{"formula": "(CH3)3CNH2* → CH3C(CH2)(CH3)NH2* + H* on Rh(111) precovered with 7.9 CO/nm²", "case": "1.01 nm² cell", "xc": "harmonic transition-state theory on r2SCAN+rVV10//rev-vdW-DF2", "remark": "the same calculation in rev-vdW-DF2 missed its lab check on clean surfaces' barriers; any barrier to entering the layer is left out; the slab's lower magnetic state isn't used; may be too fast, as any rise to the separated fragments isn't counted", "log10 of the reaction probability per collision from the gas (300 °C, if the layer doesn't block it)": 0.0}
{"formula": "single H atom inserted into amorphous Ta50C25N25", "case": "in one cell, at the most stable site, with nearby atoms Ta 1.91, Ta 2.01, Ta 2.02 Å away", "xc": "r2SCAN meta-GGA", "remark": "a learned potential made the glass", "Bader charge of H [e]": -0.57, "rough partial volume of H [Å³]": 2.6, "largest displacement of a host atom (one of C) [Å]": 0.16}
{"formula": "4H-SiC", "sg": "P63mc", "case": "B on Si's site next to F on C's site, 4H polytype, charge +1, spin 1/2, on the hexagonal site of Si and the quasi-cubic site of C, about C1 symmetry, nucleus: Si with 4 C at 1.89 to 1.92 Å, 3.11 Å from the atom with the most spin", "xc": "HSE06 hybrid DFT", "remark": "this charge is never the stable one", "net spin on the atom (in its Voronoi cell) [electrons]": 0.018, "net s spin on the atom (in its PAW sphere) [electrons]": 0.011, "net p spin on the atom (in its PAW sphere) [electrons]": 0.002, "net d spin on the atom (in its PAW sphere) [electrons]": 0.001}
{"formula": "bulk AlP (F-43m) in which 3.12% of the phosphorus sites are occupied by selenium (impurity density 7.6×10²⁰ cm⁻³)", "case": "periodic array of neutral dopants, at the undoped r2SCAN lattice, no spin-orbit coupling", "xc": "r2SCAN meta-GGA", "remark": "not checked against measurements", "dopant scattering potential for electrons (rms matrix element times cell volume, between states 1.15 Å⁻¹ apart and 0.00 eV from the band edge) [eV Å³]": 69}
{"formula": "aqueous reaction of water with the InSb model cluster In(OH)2(H2O)-SbH2 that breaks the In–Sb bond", "case": "3 further explicit waters, in pure water, hydrolysis", "xc": "LC-ωPBE-D3(BJ)/SMD//B3LYP-D4", "remark": "this method missed its lab check; the change with temperature is unreliable; B3LYP-D4 and ωB97M-V disagree, so the saddle may be misplaced; the metal has fewer neighbors than in many solids, so may react far more easily than its film; the metal may hold too few waters; ωB97M-V's barriers on metals are below measured ones", "log10 of the Eyring rate per bond in s⁻¹ (80 °C, in pure water)": -5.3, "log10 of the Eyring rate per bond in s⁻¹ (160 °C, in pure water)": -3.5}
{"formula": "TaN", "sg": "Fm-3m", "case": "free-standing 1.87 nm thick (110) film, 12 atomic layers", "xc": "RPBE on rescaled r2SCAN geometries", "remark": "this method missed its lab check on elements' work functions", "work function [eV]": 4.06}
{"formula": "GeAsSe", "sg": "Pnna", "case": "bismuth substitutional on selenium, with the pure elements as reservoirs", "xc": "rev-vdW-DF2 with HSE06 band edges", "remark": "not converged with the cell's size; not checked against measurements", "formation energy with Fermi level in mid gap [eV]": 1.41, "most stable charge with Fermi level in mid gap [e]": 0.00}
{"formula": "AlAs", "sg": "F-43m", "case": "interstitial H at the As core of the 90° Shockley partial, Burgers vector 1/6⟨112⟩, line along ⟨110⟩, glide plane (111), core structure: glide set, with the double-period reconstruction, one defect per 16.1 Å of line", "xc": "r2SCAN meta-GGA", "remark": "this method missed its lab check in Si; includes the potential of a charged line, which depends on the cell", "binding energy to the dislocation (positive if they attract, Fermi level 0.78 eV above the valence band) [eV]": 1.26, "binding energy to the dislocation (positive if they attract, Fermi level 1.18 eV above the valence band) [eV]": 1.50}
{"formula": "amorphous Ga-Zn oxide (Ga:Zn = 1:5)", "case": "O atom (bonded to 4 Zn; 2.82 Å from the defect) at an O vacancy (charge +2; the missing O was bonded to 4 Zn; nearest metals Zn at 1.6 Å, Zn at 1.9 Å, Zn at 2.2 Å, Zn at 2.5 Å and Zn at 3.1 Å)", "xc": "LAK on r2SCAN geometries", "remark": "such values missed their lab check; a learned potential made the glass; includes a lasting rearrangement of the glass", "quadrupole coupling C_Q of ¹⁷O [MHz]": 3.33}
{"formula": "CH3CNCH3 on Al/Cu-terminated η2-CuAl(001) (axis setting b < c < a)", "xc": "rev-vdW-DF2", "shortest bond from adsorbate C to surface Al [Å]": 2.04, "shortest bond from adsorbate N to surface Al [Å]": 1.98, "C-C bond length within the adsorbate [Å]": 1.50, "longest C-N bond length within the adsorbate [Å]": 1.47}
{"formula": "reaction Mo((CH3)3CN)2(N(CH3)2)2* → Mo((CH3)3CN)2(N(CH3)2)* + N(CH3)2* on Si-terminated tetragonal MoSi2(112) precovered with 3.6 I per nm²", "case": "1.65 nm² cell", "xc": "rev-vdW-DF2", "remark": "this method missed its lab check on clean surfaces' barriers; the clean surface was searched harder than the layer; no saddle was found on the path; it binds differently on the clean surface", "energy of the proposed path's top less that on the clean surface, both relative to the gas [eV]": 1.10}
{"formula": "HfC", "sg": "Fm-3m", "case": "interstitial osmium diffusion", "xc": "r2SCAN meta-GGA", "remark": "not checked against measurements", "migration barrier (in all three dimensions) [eV]": 1.09, "solution energy at the highest saddle (against bulk Os) [eV]": 10.57}
{"formula": "MFM capacitor at 0 V (ferroelectric: tetragonal P4mm KNbO3 (001), both electrodes: Fe (001))", "case": "17 cation planes thick, ending in KO, bcc Fe strained to fit the film, abrupt single-domain model, at the interface that the polarization points away from", "xc": "r2SCAN+rVV10", "remark": "not checked against measurements", "distance from the film's outermost cations to the electrode's first plane [Å]": 2.41, "buckling of the electrode's first plane [Å]": 0.51, "Bader charge of the nearer half of the electrode [e/nm²]": 2.39, "mean magnetic moment in the electrode's first plane [μB]": 3.06, "mean Bader charge of the film's outermost O [e]": -1.23, "greatest height of the film's O beyond its outermost cations [Å]": 0.31}
{"formula": "gas-phase ion-pair formation e⁻ + Mo(NtBu)Me → Mo(NtBu)⁺ + CH3⁻ + e⁻", "xc": "CCSD(T)//ωB97X-D3(BJ)", "remark": "not checked against measurements; some of this molecule's thresholds have a large triples correction", "thermochemical threshold energy at 0 K [eV]": 8.74}
{"formula": "reactant complex of the gas-phase oxidative addition MoHCp(CO)2 + SiH2Cl2 → MoH(SiH2Cl)CpCl(CO)2", "case": "singlet", "xc": "PW6B95-D3(BJ)//ωB97X-D3(BJ)", "remark": "not checked against measurements", "enthalpy at 298 K relative to the separated reactants [kJ/mol]": -165.5}
{"formula": "an extra Ir atom in amorphous ZrSiO4", "case": "charge +2, Fermi level at mid-gap, mean over cells' lowest sites", "xc": "PBEsol on r2SCAN geometries", "remark": "not checked against measurements; a learned potential made the glass", "solution energy (against bulk Ir) [eV]": 3.57, "solution energy (against a free Ir atom) [eV]": -4.80}